DFT results

GaP (gallium monophosphide), migration of the bromine interstitial, charge state +1 by r2SCAN meta-GGA -> migration barrier for 3D diffusion 1.06 eV